* third intermediate in the aqueous cleavage of the Si-N bond of Si(NH2)(OH)2-N(SiH3)2 (a cluster model of silicon nitride) by F⁻ with NH4⁺, 3 further explicit waters, etchant at 1 mol/L, its parts already together, associative path; at this point: adduct: ωB97M-V/SMD//B3LYP-D4 Si-N Wiberg bond order (bond to the leaving group) 0.41, intrinsic atomic orbital charge on the central Si 1.82 e, intrinsic atomic orbital charge on the leaving N -1.10 e, Si-F Wiberg bond order (new bond) 0.47